(1 0 0) Ge2 Ti1 V1 surface (Immm), film thickness 3.6 Å by DFT (PBE) => mean nearest-neighbour (NN) spacing 2.532 Å, film thickness (nucleus to nucleus) 1.908 Å, minimum atomic pair distance r_min 2.517 Å
(0 0 1) ordered W0.5Mo0.5 surface (Pmmm), film thickness 4.4 Å by DFT (PBEsol) => mean nearest-neighbour (NN) spacing 2.566 Å, film thickness (nucleus to nucleus) 2.133 Å, minimum atomic pair distance r_min 2.566 Å
(1 1 0) ordered Mg0.5Zn0.5O surface (P4/mmm), film thickness 8.5 Å by DFT (PBEsol) => mean nearest-neighbour (NN) spacing 2.110 Å, film thickness (nucleus to nucleus) 6.487 Å, minimum atomic pair distance r_min 2.094 Å
(11-20) Mg1 Te3 Zn2 surface (P3m1), film thickness 6.5 Å by DFT (PBEsol) => mean nearest-neighbour (NN) spacing 2.618 Å, film thickness (nucleus to nucleus) 4.952 Å, minimum atomic pair distance r_min 2.572 Å
(1 0 0) Ge1 Te1 Th1 surface (I4/mmm), film thickness 8.3 Å by r2SCAN meta-GGA => mean nearest-neighbour (NN) spacing 2.946 Å, film thickness (nucleus to nucleus) 7.222 Å, minimum atomic pair distance r_min 2.596 Å
(1 0 0) ordered CoGe0.5Si0.5 surface (P21), film thickness 4.5 Å by DFT (PBEsol) => mean nearest-neighbour (NN) spacing 2.319 Å, film thickness (nucleus to nucleus) 3.084 Å, minimum atomic pair distance r_min 2.274 Å
(1 0 0) stannite copper cadmium germanium selenide surface, film thickness 5.7 Å by DFT (PBEsol) => mean nearest-neighbour (NN) spacing 2.329 Å, film thickness (nucleus to nucleus) 5.769 Å, minimum atomic pair distance r_min 2.285 Å
Cu1 O2 Sn1 (P4mm), two-dimensional crystal, 3-layer stack by PBE+D3(BJ) => mean nearest-neighbour (NN) spacing 2.028 Å, thickness t measured between outermost atomic centres 10.03 Å, mean spacing of neighbouring layers 4.240 Å
C1 Si3, film with its surfaces parallel to the (11-20) planes, thickness ≈ 8 Å, Sn substituted for the outermost Si by DFT (PBEsol) => mean nearest-neighbour (NN) spacing 2.021 Å, thickness t measured between outermost atomic centres 8.708 Å, substituent–host nearest-neighbor distance in the film 2.655 Å
(1 1 0) indium oxide surface (C2/m), film thickness 6.4 Å by DFT (PBEsol) => mean nearest-neighbour (NN) spacing 2.058 Å, film thickness (nucleus to nucleus) 4.690 Å, minimum atomic pair distance r_min 2.045 Å
(1 0 0) Al1 As3 Ga2 surface (I-4m2), film thickness 10.2 Å by DFT (PBE) => mean nearest-neighbour (NN) spacing 2.476 Å, film thickness (nucleus to nucleus) 8.632 Å, minimum atomic pair distance r_min 2.447 Å
(1 0 0) calcium ruthenium trioxide surface (Pnma), film thickness 11.1 Å by DFT (PBEsol) => mean nearest-neighbour (NN) spacing 2.010 Å, film thickness (nucleus to nucleus) 10.23 Å, minimum atomic pair distance r_min 1.843 Å
CoFe (P-6m2), (11-20) surface, 3.7 Å film by DFT (PBE) (remark: not the ground state) => mean nearest-neighbour (NN) spacing 2.364 Å, film thickness (nucleus to nucleus) 2.405 Å, minimum atomic pair distance r_min 2.283 Å
V1 W2, film with its surfaces parallel to the (001) planes, ~13 Å thick ({110} of the parent cubic lattice), outermost W replaced by Cr by DFT (PBEsol) => mean nearest-neighbour (NN) spacing 2.439 Å, thickness t measured between outermost atomic centres 10.05 Å, substituent–host nearest-neighbor distance in the film 2.322 Å
(1 1 0) bcc gold surface, film thickness 11.7 Å by DFT (PBE) => mean nearest-neighbour (NN) spacing 2.853 Å, film thickness (nucleus to nucleus) 9.332 Å, minimum atomic pair distance r_min 2.847 Å
(11-20) Hg1 Mg2 Te5 Zn2 surface (R3m), film thickness 9.0 Å by DFT (PBE) => mean nearest-neighbour (NN) spacing 2.702 Å, film thickness (nucleus to nucleus) 7.748 Å, minimum atomic pair distance r_min 2.614 Å
Ti4Al2CN (P-3m1), (10-10) surface, 5.2 Å film by DFT (PBEsol) => mean nearest-neighbour (NN) spacing 2.199 Å, film thickness (nucleus to nucleus) 5.814 Å, minimum atomic pair distance r_min 1.997 Å
(10-11) Fe2 Ni1 surface (P-3m1), film thickness 7.9 Å by DFT (PBEsol) => mean nearest-neighbour (NN) spacing 2.381 Å, film thickness (nucleus to nucleus) 5.966 Å, minimum atomic pair distance r_min 2.361 Å
(1 1 0) L10 NiFe surface (P4/mmm), film thickness 3.6 Å by DFT (PBE) => mean nearest-neighbour (NN) spacing 2.431 Å, film thickness (nucleus to nucleus) 1.718 Å, minimum atomic pair distance r_min 2.413 Å
(1 0 0) α-cristobalite silica surface, film thickness 7.5 Å by DFT (PBEsol) => mean nearest-neighbour (NN) spacing 1.622 Å, film thickness (nucleus to nucleus) 4.572 Å, minimum atomic pair distance r_min 1.616 Å
Bi4Te2Se (R-3m), (11-20) surface, 8.8 Å film by DFT (PBEsol) => mean nearest-neighbour (NN) spacing 2.907 Å, film thickness (nucleus to nucleus) 6.421 Å, minimum atomic pair distance r_min 2.768 Å
(0 0 1) tungsten digermanide surface (I4/mmm), film thickness 8.3 Å by DFT (PBE) => mean nearest-neighbour (NN) spacing 2.692 Å, film thickness (nucleus to nucleus) 6.915 Å, minimum atomic pair distance r_min 2.679 Å
WGeSi (Cmcm), (001) surface, 4.6 Å film by DFT-LDA => mean nearest-neighbour (NN) spacing 2.544 Å, film thickness (nucleus to nucleus) 3.104 Å, minimum atomic pair distance r_min 2.509 Å
(11-20) ordered AlP0.5As0.5 surface (R3m), film thickness 15.8 Å by DFT (PBEsol) => mean nearest-neighbour (NN) spacing 2.379 Å, film thickness (nucleus to nucleus) 14.49 Å, minimum atomic pair distance r_min 2.324 Å